RhZnSb [F-43m, cubic], neutral Sb-site vacancy (V_Sb), 24-atom supercell
functional: hybrid DFT (HSE06)
density of states within about 0.4 eV of the Fermi level: 0.421 states/eV per atom

Hf5Fe2Au [I4/mcm, tetragonal], Nb atom occupying a Hf lattice site (Nb_Hf) (14-fold site), 1 out of 20
functional: DFT-PBEsol
density of states within about 0.4 eV of the Fermi level: 0.978 states/eV per atom

pentaniobium trisilicide [Fmmm, orthorhombic], Y atom occupying a Nb lattice site (Y_Nb) (site 3 of 3), 1 out of 20
functional: DFT-PBEsol
density of states within about 0.4 eV of the Fermi level: 0.406 states/eV per atom

SrHfPt [P4/nmm, tetragonal], Zr atom occupying a Hf lattice site (Zr_Hf), 1 out of 8
functional: DFT (r2SCAN)
density of states within about 0.4 eV of the Fermi level: 0.868 states/eV per atom

Co5NiSe8 [I-4m2, tetragonal], neutral Co-site vacancy (V_Co) (4-fold site), 28-atom supercell
functional: DFT-PBEsol
density of states within about 0.4 eV of the Fermi level: 0.596 states/eV per atom

TaMo4 [I4/mmm, tetragonal], W atom occupying a Mo lattice site (W_Mo) (8-fold site), 1 out of 20
functional: DFT-PBEsol
density of states within about 0.4 eV of the Fermi level: 0.483 states/eV per atom

AgAl7 [R-3m, rhombohedral]
functional: TPSS
density of states within about 0.4 eV of the Fermi level: 0.353 states/eV per atom

HfNb5C3N3 [P3m1]
functional: r2SCAN+SOC
density of states within about 0.4 eV of the Fermi level: 0.309 states/eV per atom

Ag9AuSn4 [P1, triclinic], two widely spaced dopants
functional: DFT-PBEsol
density of states within about 0.4 eV of the Fermi level: 0.305 states/eV per atom
interaction energy of the pair (negative for attraction): 0.001 eV

TaSiGe2 [P-4m2, tetragonal]
functional: DFT-PBEsol
density of states within about 0.4 eV of the Fermi level: 0.729 states/eV per atom

Sb2NiCS2 [Cm, monoclinic]
functional: DFT-PBEsol
density of states within about 0.4 eV of the Fermi level: 0.528 states/eV per atom

TaW2Mo4 [I4mm, tetragonal]
functional: r2SCAN+SOC
density of states within about 0.4 eV of the Fermi level: 0.431 states/eV per atom